Compound, Symmetry, System, Functional, Remark, Change in the rigid work of separation per V atom (from the pure crystal's) [eV], "Peak traction (in rigid separation, estimated at r2SCAN's peak opening) [GPa]", "Relative change in the peak traction (from the pure crystal's, estimated at r2SCAN's peak opening) [%]"
elemental ruthenium (Ru), P63/mmc, "brittle cleavage along a (0001) sheet of V solutes occupying Ru lattice sites, 3.95 V per nm² or 1 per 4 primitive cells of the plane, neutral cell, cut between atomic planes 2.13 Å apart", PBEsol on rescaled r²SCAN geometries, not checked against measurements; may be of another magnetic state, 0.10, 41.9, -0.4